HfTa (R-3m), (11-20) surface, 10.6 Å film
functional: PBEsol
surface energy: 2.11 J/m²

ReSiTi (P-62m), (10-10) face, 7.8 Å thin film
functional: PBEsol
surface energy: 2.99 J/m²

indium monoarsenide (Pa-3), (0 0 1) face, 11.1 Å thin film
functional: PBEsol
surface energy: 0.45 J/m²
experimental value: InAs (F-43m): surface energy 0.43 J/m² (single crystal, (110) face, indentation)

N<sub>5</sub>ScV<sub>4</sub> (P4/mmm), (1 0 1) face, 8.5 Å thin film
functional: PBEsol
remark: doubtful: it includes the strain energy of another functional's geometry
surface energy: -0.44 J/m²

Ge<sub>2</sub>HfTi (Amm2), (0 1 0) face, 5.7 Å thin film
functional: vdW-DF2
remark: doubtful: it includes the strain energy of another functional's geometry
surface energy: 1.13 J/m²

STeZn<sub>2</sub> (P3m1), (11-20) face, 8.1 Å thin film
functional: PET-OMAD-S (machine-learned potential)
surface energy: 0.21 J/m²

alpha-titanium (P6<sub>3</sub>/mmc), (0001) face, 11.5 Å thin film
functional: MEAM (force field)
surface energy: 2.14 J/m²
experimental value: Ti (P63/mmc): mean surface energy 1.7 J/m²

Ge4S2SeTe (Cm), (010) surface, 4.0 Å film
functional: PBE
remark: doubtful: it includes the strain energy of another functional's geometry
surface energy: 0.14 J/m²

HfN<sub>2</sub>Ti (P4/mmm), (1 1 0) face, 8.8 Å thin film
functional: PBEsol
surface energy: 1.58 J/m²

Zn2HfSnO6 (P21/c), (010) surface, 10.7 Å film
functional: LDA
remark: doubtful: it includes the strain energy of another functional's geometry
surface energy: 1.62 J/m²

Be<sub>2</sub>BiI (P3m1), (11-20) face, 8.2 Å thin film
functional: r2SCAN
remark: doubtful: it includes the strain energy of another functional's geometry
surface energy: 0.15 J/m²

AlCNb<sub>2</sub> MAX phase, (10-10) face, 10.8 Å thin film
functional: PBE
surface energy: 2.81 J/m²

AsIn<sub>3</sub>PSb (Imm2), (1 0 0) face, 10.9 Å thin film
functional: r2SCAN
surface energy: 0.54 J/m²

MoSi<sub>6</sub>W<sub>2</sub> (C222), (0 0 1) face, 13.2 Å thin film
functional: PET-OMat-S (machine-learned potential)
surface energy: 1.65 J/m²

PtTe (R-3m), (11-20) face, 5.9 Å thin film
functional: PBE
surface energy: 0.88 J/m²

1T-lithium titanium disulfide, (10-10) face, 8.8 Å thin film
functional: PBE
remark: doubtful: it includes the strain energy of another functional's geometry
surface energy: 0.53 J/m²